DFT results

* monoclinic HfO$_{2}$, complex formed by an oxygen interstitial and a tin dopant on a hafnium site, charge +1, spin 1/2, about C1 symmetry, nucleus: O with 1 O at 1.37 Å, 2 Hf at 2.16 to 2.26 Å and 1 Sn at 2.40 Å, 1.37 Å from the atom with the most spin: HSE06 hybrid DFT integrated p spin density inside the atomic PAW sphere 0.126 electrons
* wurtzite AlN (space group P6$_{3}$mc), complex formed by interstitial hydrogen and an yttrium dopant on an aluminum site, charge 0, spin 1/2, about Cs symmetry, nucleus: N with 3 Al at 1.87 Å and 1 Y at 2.22 Å, 2.28 Å from the atom with the most spin: HSE06 hybrid DFT (remark: this charge is never the stable one) integrated p spin density inside the atomic PAW sphere 0.029 electrons